Calculated properties

Calculations on a (3-2-12) slab of CoAlSi6 [R-3] (no spin) with r2SCAN yield a surface energy of 1.30 J/m².
With r2SCAN, we obtain for BeSiO3 [R-3c] a bulk modulus of 296 GPa.
Calculations on TlBaVO4 [P2_12_12_1] (temperature: 300) with Boltzmann equation in PET-MAD, on a structure that the potential relaxed and DFT didn't yield a mean width of the phonons, as a share of their frequency, at 300 K by the Boltzmann equation in a learned potential of 11.62 %.
With r2SCAN, we obtain for the (11-1) surface of Sc7Ti4N12 [C2/m] a surface energy of 1.29 J/m².
With strained cells' levels (r2SCAN, without spin-orbit coupling), we obtain for Au4WO5 [I4] (temperature: 600, bands: hse06, carriers: holes, doping: 19) a holes' deformation potential of 4.4 eV.
Calculations on Li7Mn4As6 [Pmm2] with r2SCAN yield a density of 3.73 g/cm³, an energy above competing phases of 100 meV/atom, a cohesive energy of 3.02 eV/atom and a states at Fermi level of 0.26 per eV per atom.
With r2SCAN, we obtain for the (311) surface of TiTaRe2 [Fm-3m] a surface energy of 3.60 J/m².
Calculations on BiRh3S6 [P-31c] (temperature: 900, bands: hse06, carriers: holes, doping: 19) with r2SCAN's bands fitted to HSE06's (with spin-orbit coupling) yield a band gap of the bands used, in HSE06 with spin-orbit coupling of 0.73 eV.